Relaxed structures from a DFT study of O on As's site at the Al core of the 90° Shockley partial in AlAs (F-43m)

They can include metastable forms and reference structures, such as a clean host or a free molecule. Learned potentials proposed many of the starting structures, and made any amorphous part.

The defect in the dipole's cell (Al288As287O, charge +1), relaxed in r2SCAN:
576
Lattice="19.6482 -19.728 0.0167 22.0094 19.728 -0.0284 0 0 16.0645" pbc="T T T"
As 15.693 -13.558 0.01
Al 18.021 -12.735 0.008
As 10.993 -10.267 0.025
As 17.986 -10.272 0.008
Al 20.308 -9.452 0.006
As 20.345 -6.989 0.007
As 27.23 -6.997 0.002
Al 15.722 -6.151 0.002
Al 22.664 -6.162 0.006
Al 29.54 -6.214 0.022
Al 8.615 -6.134 0.023
As 36.279 -3.798 -0.007
As 8.528 -3.673 0.028
As 15.853 -3.694 -0.001
As 22.794 -3.698 0.003
As 29.606 -3.746 0.018
Al 3.816 -2.863 0.007
Al 18.214 -2.872 0.003
As 18.574 -0.429 -0.005
Al 1.115 0.418 0.002
Al 7.943 0.423 0.017
As 35.489 2.834 0.011
As 21.181 2.873 -0.004
Al 23.514 3.712 -0.006
Al 37.818 3.708 -0.014
As 30.655 6.117 0.041
As 16.738 6.192 0.004
As 23.629 6.171 0
Al 19.038 6.996 0
Al 25.961 6.986 0.006
Al 32.994 6.971 0.006
As 12.154 9.428 -0.01
As 19.06 9.449 0.005
As 25.998 9.451 0.002
Al 14.457 10.218 0.029
Al 21.362 10.279 -0.003
Al 28.327 10.275 0.014
As 21.322 12.74 -0.008
As 28.301 12.743 -0.003
Al 16.721 13.481 -0.002
Al 23.63 13.564 -0.01
As 23.516 16.027 -0.024
Al 18.885 16.827 -0.022
As 3.457 -0.407 0.051
Al 30.639 3.635 0.102
As 14.43 12.664 0.074
Al 31.923 -3.019 0.232
Al 13.966 0.608 0.252
As 32.479 -0.61 0.746
Al 11.643 0.606 1.36
As 34.782 -0.615 1.751
As 12.256 -3.572 1.856
As 28.851 -0.472 1.943
Al 24.366 0.429 1.936
As 10.943 2.927 1.921
Al 6.507 3.745 1.892
As 17.024 -16.839 2.001
Al 19.349 -16.018 1.994
As 19.199 -13.563 2.007
As 26.084 -13.54 1.974
Al 14.491 -12.763 2.021
Al 21.511 -12.747 2.002
As 14.483 -10.28 2.016
As 21.467 -10.288 2.004
As 28.34 -10.269 1.996
Al 16.821 -9.451 2.019
Al 23.776 -9.471 1.999
Al 30.655 -9.518 2.01
Al 9.83 -9.402 2.038
As 30.645 -7.085 2.016
As 16.86 -6.98 2.024
As 23.798 -7.009 2.004
As 9.844 -6.907 2.029
Al 19.199 -6.163 2.017
Al 26.1 -6.184 2.006
Al 12.194 -6.06 1.953
As 5.036 -3.662 2.024
As 19.332 -3.699 2.023
As 26.197 -3.721 2.001
Al 35.152 -3.048 2.018
Al 21.672 -2.864 2.008
Al 28.503 -2.932 2.017
Al 14.702 -2.815 1.987
As 22.016 -0.412 1.99
Al 4.66 0.424 2.044
Al 17.538 0.41 2.034
Al 39.334 0.433 1.965
As 4.251 2.866 1.98
As 17.732 2.872 1.997
As 24.684 2.879 1.994
Al 34.214 3.588 2.024
Al 20.044 3.703 2.004
Al 27.055 3.682 2.004
Al 13.211 3.797 1.968
As 34.159 6.084 2.005
As 13.288 6.231 2.004
As 20.168 6.162 2.008
As 27.139 6.151 2.01
Al 8.722 7.022 1.956
Al 15.598 6.987 2.014
Al 22.479 6.998 2.008
As 15.61 9.43 2.032
As 29.515 9.448 2.024
As 22.519 9.461 2.007
Al 17.906 10.251 2.015
Al 24.836 10.289 2.008
As 17.869 12.706 2.016
As 24.812 12.756 2.001
Al 20.158 13.547 2.002
Al 27.132 13.596 2.005
As 20.042 16.007 1.987
Al 22.329 16.851 1.982
As 22.005 19.309 1.978
Al 32.936 -6.307 2.124
Al 7.361 -2.783 2.06
As 15.262 -0.418 2.067
Al 29.486 6.962 2.052
As 7.044 -0.324 2.162
As 31.775 2.784 2.157
As 32.893 -3.87 2.268
Al 31.082 0.415 2.479
As 11.783 -0.391 3.671
Al 11.196 -2.762 3.928
As 38.128 -0.42 3.917
Al 27.7 0.418 3.898
Al 35.748 0.42 3.886
As 20.476 -16.852 4.02
Al 22.775 -16.022 4.023
As 15.699 -13.568 4.022
As 22.649 -13.572 4.017
Al 24.947 -12.758 4.008
Al 18.029 -12.747 4.019
As 10.995 -10.274 4.037
As 17.994 -10.285 4.019
As 24.898 -10.306 4.012
Al 20.318 -9.466 4.016
Al 27.194 -9.492 4.008
Al 13.321 -9.401 4.014
As 27.188 -7.053 4.014
As 20.351 -7.004 4.017
As 13.339 -6.909 3.993
Al 29.502 -6.338 4.024
Al 22.669 -6.178 4.013
Al 15.7 -6.121 4.028
Al 8.681 -6.006 4.037
As 29.493 -3.918 4.008
As 36.288 -3.771 4.048
As 15.798 -3.652 4.039
As 22.791 -3.715 4.01
As 8.71 -3.485 4.043
Al 3.798 -2.87 4.024
Al 18.184 -2.851 4.025
Al 25.104 -2.878 4.005
As 3.462 -0.415 4.012
As 25.399 -0.421 3.977
Al 1.14 0.422 3.995
Al 14.079 0.393 4.04
Al 20.908 0.422 4.03
As 28.213 2.841 4.033
As 14.298 2.866 3.965
As 21.183 2.876 4.013
As 35.484 2.864 4.008
As 7.551 3.022 3.993
Al 16.6 3.687 4.007
Al 23.519 3.71 4.005
Al 37.839 3.7 3.985
Al 9.851 3.789 3.955
As 16.713 6.145 4.02
As 9.859 6.233 3.957
As 23.641 6.174 4.011
Al 12.155 7.021 4.007
Al 19.017 6.97 4.016
Al 25.972 7 4.015
Al 32.996 6.962 4.02
As 19.052 9.428 4.018
As 12.151 9.457 4.016
As 26.02 9.474 4.013
Al 14.465 10.209 4.047
Al 21.353 10.268 4.015
Al 28.351 10.32 4.022
As 21.317 12.729 4.009
As 28.359 12.811 4.009
Al 16.724 13.499 4.033
Al 23.622 13.56 4.006
As 23.503 16.02 3.993
Al 18.886 16.852 3.985
As 18.564 -0.407 4.086
As 30.651 6.111 4.083
As 14.45 12.645 4.091
Al 30.625 3.629 4.151
Al 31.703 -3.043 4.27
Al 8.049 0.627 4.269
As 31.188 -0.624 4.805
Al 10.364 0.604 5.381
As 28.876 -0.618 5.78
As 34.81 -0.48 5.924
Al 39.314 0.422 5.937
As 10.958 2.939 5.946
As 17.004 -16.849 6.032
Al 19.336 -16.027 6.047
As 19.189 -13.571 6.035
As 26.08 -13.533 6.041
Al 21.503 -12.754 6.033
Al 14.526 -12.723 6.029
As 14.499 -10.252 6.018
As 21.458 -10.295 6.031
As 28.343 -10.272 6.016
Al 23.767 -9.479 6.026
Al 30.651 -9.499 6.043
Al 9.829 -9.402 6.043
Al 16.835 -9.442 6.023
As 16.873 -6.979 6.019
As 23.782 -7.021 6.026
As 9.84 -6.907 6.041
Al 19.208 -6.164 6.022
Al 26.085 -6.212 6.022
Al 12.19 -6.063 6.022
As 26.158 -3.76 6.021
As 5.013 -3.691 6.027
As 19.34 -3.705 6.019
As 12.246 -3.574 6.022
Al 28.467 -3.038 6.005
Al 21.679 -2.869 6.018
Al 35.128 -2.945 6.036
Al 7.325 -2.796 6.036
As 22.031 -0.42 6.027
Al 24.349 0.441 6.004
As 4.241 2.876 6.035
As 17.705 2.868 6.032
As 24.669 2.889 6.018
Al 13.245 3.733 5.985
Al 20.032 3.691 6.022
Al 27.026 3.705 6.018
Al 34.291 3.699 6.048
As 13.284 6.183 6.001
As 20.16 6.154 6.025
As 27.13 6.169 6.028
As 34.207 6.163 6.024
Al 8.726 7.013 5.979
Al 15.588 6.973 6.03
Al 22.475 6.987 6.019
As 22.515 9.45 6.022
As 29.51 9.464 6.036
Al 17.907 10.237 6.028
Al 24.833 10.277 6.02
As 17.878 12.688 6.028
As 24.802 12.741 6.012
Al 20.16 13.552 6.015
Al 27.121 13.576 6.011
As 20.043 16.017 5.997
Al 22.332 16.859 6
As 22.02 19.321 5.974
As 30.643 -7.062 6.053
Al 32.945 -6.299 6.11
Al 14.658 -2.789 6.067
As 6.761 -0.389 6.118
Al 4.486 0.419 6.066
Al 17.356 0.419 6.079
Al 6.507 3.752 6.088
Al 29.474 6.984 6.065
As 15.608 9.419 6.052
As 32.911 -3.858 6.197
As 14.963 -0.339 6.199
As 31.954 2.838 6.172
Al 32.598 0.457 6.487
As 10.226 -0.411 7.679
Al 10.842 -2.792 7.94
Al 27.94 0.423 7.915
Al 35.966 0.398 7.885
As 15.693 -13.558 8.04
Al 18.021 -12.735 8.04
Al 24.947 -12.733 8.045
As 17.986 -10.272 8.037
As 24.914 -10.277 8.043
Al 20.309 -9.452 8.034
Al 13.33 -9.428 8.031
Al 27.211 -9.446 8.018
As 13.368 -6.952 8.009
As 20.345 -6.99 8.035
As 27.23 -6.994 8.032
Al 22.664 -6.162 8.029
Al 15.721 -6.15 8.031
As 36.279 -3.798 8.024
As 15.85 -3.692 8.026
As 22.795 -3.698 8.029
Al 3.817 -2.858 8.045
Al 18.212 -2.872 8.032
Al 25.115 -2.862 8.022
As 18.566 -0.427 8.03
As 25.557 -0.415 7.952
As 38.269 -0.436 7.97
Al 20.889 0.42 8.015
As 35.489 2.834 8.04
As 21.179 2.873 8.028
As 28.243 2.863 8.004
Al 23.512 3.713 8.026
Al 37.818 3.708 8.015
Al 9.866 3.772 7.961
Al 16.638 3.759 8.046
As 9.85 6.216 7.986
As 16.739 6.198 8.043
As 23.629 6.171 8.032
Al 12.155 6.986 8.009
Al 19.039 6.999 8.036
Al 25.96 6.987 8.037
Al 32.995 6.973 8.035
As 12.155 9.424 8.021
As 19.061 9.451 8.04
As 25.998 9.452 8.033
Al 21.363 10.28 8.03
Al 28.326 10.277 8.044
As 21.324 12.742 8.025
As 28.299 12.745 8.026
Al 16.72 13.48 8.029
Al 23.632 13.567 8.021
As 23.517 16.028 8.009
Al 18.885 16.827 8.008
As 20.519 -16.845 8.071
Al 22.839 -16.018 8.096
As 22.656 -13.566 8.052
As 10.993 -10.265 8.054
Al 29.541 -6.213 8.054
Al 8.609 -6.126 8.053
As 8.518 -3.663 8.056
As 29.606 -3.746 8.05
As 3.447 -0.406 8.111
Al 1.109 0.42 8.052
Al 7.959 0.433 8.075
As 14.334 3.036 8.051
Al 30.639 3.636 8.13
As 30.655 6.118 8.07
Al 14.456 10.216 8.06
As 14.43 12.663 8.107
As 7.617 2.901 8.164
Al 31.923 -3.018 8.263
Al 13.945 0.635 8.301
As 32.48 -0.61 8.776
Al 11.61 0.632 9.405
As 34.782 -0.616 9.781
As 12.258 -3.574 9.897
As 16.997 -16.844 10.043
Al 19.312 -16.014 10.047
As 19.187 -13.558 10.047
Al 14.488 -12.762 10.05
Al 21.496 -12.733 10.049
As 14.482 -10.28 10.045
As 21.458 -10.276 10.041
As 28.34 -10.246 10.025
Al 30.658 -9.514 10.04
Al 16.819 -9.45 10.047
Al 23.762 -9.443 10.035
As 30.646 -7.083 10.048
As 23.792 -6.988 10.037
Al 19.199 -6.163 10.045
Al 26.099 -6.178 10.036
Al 12.196 -6.063 9.989
As 19.333 -3.7 10.05
As 26.197 -3.716 10.032
Al 21.673 -2.863 10.035
Al 28.504 -2.929 10.048
Al 14.705 -2.823 10.018
As 28.852 -0.47 9.974
As 22.018 -0.412 10.018
Al 24.368 0.429 9.966
Al 39.319 0.43 9.999
As 10.822 2.925 10.027
As 17.74 2.867 10.041
As 24.688 2.879 10.024
Al 20.05 3.7 10.041
Al 27.057 3.682 10.034
As 34.156 6.084 10.034
As 13.269 6.217 10.04
As 20.168 6.159 10.042
As 27.14 6.151 10.041
Al 15.584 6.976 10.05
Al 22.479 6.996 10.041
Al 8.718 7.054 9.983
As 22.518 9.459 10.04
Al 17.898 10.244 10.048
Al 24.837 10.286 10.04
As 17.863 12.699 10.049
As 24.811 12.753 10.033
Al 20.153 13.54 10.034
Al 27.133 13.587 10.036
As 20.035 16.001 10.019
Al 22.322 16.843 10.014
As 21.986 19.298 10.012
As 26.098 -13.541 10.061
Al 9.831 -9.404 10.067
As 16.86 -6.98 10.051
As 9.845 -6.908 10.055
As 5.033 -3.67 10.06
Al 35.152 -3.049 10.05
Al 7.358 -2.808 10.101
As 15.241 -0.421 10.1
Al 4.62 0.434 10.108
Al 17.525 0.407 10.068
As 4.396 2.897 10.123
Al 34.208 3.588 10.052
Al 13.132 3.784 10.052
Al 29.487 6.96 10.082
As 15.6 9.421 10.066
As 29.516 9.447 10.053
Al 32.937 -6.306 10.156
As 7.005 -0.326 10.205
As 31.772 2.785 10.186
As 32.893 -3.869 10.3
Al 6.696 3.767 10.342
Al 31.082 0.415 10.51
As 11.751 -0.384 11.716
Al 27.702 0.419 11.93
Al 35.74 0.418 11.919
Al 24.934 -12.704 12.04
As 24.887 -10.265 12.046
Al 20.308 -9.455 12.05
Al 27.191 -9.476 12.038
Al 13.322 -9.406 12.046
As 20.347 -6.995 12.049
As 27.187 -7.04 12.046
As 13.343 -6.915 12.026
Al 22.663 -6.164 12.046
As 29.493 -3.914 12.04
As 22.789 -3.704 12.042
Al 25.105 -2.876 12.037
Al 11.203 -2.771 11.97
As 3.424 -0.444 12.044
As 25.4 -0.419 12.008
As 38.116 -0.427 11.95
Al 1.109 0.414 12.029
As 14.284 2.858 12.003
As 21.195 2.872 12.044
As 35.465 2.861 12.041
O 7.597 3.498 12.013
Al 16.594 3.683 12.04
Al 23.527 3.708 12.036
Al 37.812 3.701 12.018
Al 9.493 3.768 11.971
As 9.805 6.203 11.98
As 23.643 6.172 12.043
Al 12.121 6.984 12.036
Al 19.014 6.965 12.048
Al 25.974 6.998 12.046
As 12.128 9.428 12.048
As 26.02 9.471 12.045
Al 21.348 10.261 12.047
As 21.31 12.721 12.041
As 28.359 12.802 12.04
Al 23.616 13.547 12.038
As 23.491 16.005 12.025
Al 18.879 16.845 12.017
As 20.46 -16.858 12.053
Al 22.753 -16.024 12.057
As 15.687 -13.566 12.054
As 22.646 -13.565 12.051
Al 18.015 -12.74 12.053
As 10.995 -10.277 12.068
As 17.986 -10.278 12.051
Al 29.504 -6.333 12.055
Al 15.704 -6.127 12.058
Al 8.686 -6.03 12.069
As 36.282 -3.78 12.08
As 15.806 -3.66 12.067
As 8.714 -3.5 12.077
Al 3.785 -2.894 12.056
Al 18.19 -2.857 12.055
As 18.568 -0.414 12.111
Al 14.068 0.389 12.078
Al 20.912 0.418 12.058
As 28.213 2.842 12.065
As 16.707 6.14 12.053
As 30.651 6.11 12.114
Al 32.995 6.959 12.051
As 19.046 9.422 12.051
Al 14.447 10.191 12.079
Al 28.353 10.312 12.053
As 14.441 12.631 12.123
Al 16.716 13.488 12.065
Al 30.625 3.628 12.183
Al 31.704 -3.041 12.302
Al 8.124 0.298 12.323
As 31.189 -0.622 12.836
Al 10.425 0.687 13.446
Al 6.696 3.753 13.689
As 28.876 -0.616 13.812
As 10.838 3.043 13.896
As 26.1 -13.553 14.011
As 28.341 -10.252 14.048
Al 28.467 -3.036 14.038
As 34.81 -0.481 13.959
Al 24.351 0.44 14.036
Al 39.301 0.418 13.968
As 4.388 2.888 13.956
Al 13.193 3.75 13.98
Al 20.041 3.688 14.049
As 13.271 6.19 14.032
Al 8.722 7.042 14.002
As 24.795 12.73 14.045
Al 20.155 13.547 14.047
Al 27.115 13.551 14.045
As 20.036 16.011 14.029
Al 22.325 16.85 14.032
As 22.003 19.309 14.007
As 16.978 -16.853 14.056
Al 19.301 -16.025 14.061
As 19.179 -13.567 14.061
Al 14.522 -12.723 14.064
Al 21.49 -12.742 14.055
As 14.497 -10.253 14.052
As 21.45 -10.284 14.06
Al 23.753 -9.455 14.058
Al 30.653 -9.496 14.075
Al 9.832 -9.41 14.076
Al 16.833 -9.442 14.059
As 30.644 -7.059 14.084
As 16.873 -6.98 14.055
As 23.777 -7.002 14.06
As 9.844 -6.915 14.075
Al 32.945 -6.298 14.142
Al 19.208 -6.163 14.058
Al 26.085 -6.208 14.058
Al 12.195 -6.073 14.055
As 26.158 -3.757 14.055
As 4.997 -3.722 14.055
As 19.342 -3.705 14.054
As 12.257 -3.583 14.053
Al 7.315 -2.869 14.075
Al 21.68 -2.868 14.054
Al 35.128 -2.946 14.07
Al 14.672 -2.802 14.096
As 22.034 -0.42 14.059
Al 4.468 0.417 14.058
Al 17.368 0.412 14.104
As 17.719 2.86 14.051
As 24.673 2.889 14.052
Al 27.028 3.705 14.052
Al 34.285 3.698 14.085
As 20.161 6.15 14.054
As 27.131 6.168 14.062
As 34.204 6.162 14.059
Al 15.583 6.969 14.06
Al 22.475 6.983 14.051
Al 29.475 6.982 14.099
As 15.6 9.415 14.083
As 22.512 9.445 14.053
As 29.511 9.462 14.07
Al 17.902 10.232 14.059
Al 24.83 10.268 14.053
As 17.873 12.683 14.06
As 32.91 -3.858 14.23
As 6.727 -0.461 14.155
As 14.978 -0.355 14.219
As 31.95 2.837 14.207
Al 32.597 0.457 14.522
As 10.22 -0.399 15.685
Al 27.94 0.423 15.949
Al 35.966 0.398 15.92
As 7.615 2.887 15.868
As 20.52 -16.848 16.038
Al 22.842 -16.026 16.014
As 22.659 -13.573 16.05
Al 24.951 -12.742 16.034
As 24.915 -10.284 16.046
As 13.371 -6.956 16.044
Al 10.847 -2.791 15.955
As 25.557 -0.415 15.987
As 38.268 -0.436 16.008
Al 20.894 0.42 16.047
As 28.243 2.863 16.039
As 14.336 3.015 16.018
Al 9.857 3.783 16.001
Al 16.638 3.751 16.049
As 9.847 6.225 16.008
Al 12.154 6.991 16.047
Al 27.211 -9.45 16.059
Al 13.33 -9.431 16.066
Al 25.115 -2.862 16.058
